First-principles data

According to HSE06 on r2SCAN geometries, a Ga atom (bonded to 4 O; 3.19 Å from the defect) at an O vacancy holding one H (charge -1; as H on metal; the missing O was bonded to 3 In and 1 Zn; nearest metals Zn at 1.6 Å, In at 1.9 Å, In at 2.4 Å, In at 2.4 Å and Ga at 3.5 Å) in am-InGaZnO4 (remark: such values missed their lab check; a learned potential made the glass; metals trap two of the electrons, and in HSE06 such forms are almost never as stable as charge +1) has a ⁷¹Ga C_Q of -14.4 MHz.
According to r2SCAN+rVV10, a C atom (bonded to 3 H and N; one of 4 alike) of intact adsorbed SiMe2(NMe2)2 on hydroxylated monoclinic HfO2 (-111) facet with 2.3 terminal OH and 2.3 μ-OH groups per nm² (adsorbed at a surface density of 0.76 × 10¹⁴ per cm²) has a shortest C–H bond length of 1.09 Å, a maximum C–H bond length of 1.10 Å, a d(C–N) of 1.49 Å and a perpendicular height above the outermost heavy atom of the adsorbate-free substrate of 1.4 Å.